Computed values

According to HSE06 (relaxed in HSE06), amorphous indium tungsten oxide (In:W = 14:1 in atomic ratio) with interstitial hydrogen (remark: a learned potential made the glass; the activation energy is too high, to judge by measurements on In-Ga-Zn oxides) has an inter-sample standard deviation of the long-range activation barrier for migration from the deepest site, charge state +1 of 0.17 eV.
At the HSE level, interstitial H in amorphous In-Ga-Zn oxide (In:Ga:Zn = 1:1:4) (remark: a learned potential made the glass; the activation energy is too high, to judge by measurements) shows an inter-sample standard deviation of the long-range activation barrier for migration from the deepest site, charge state +1 of 0.09 eV.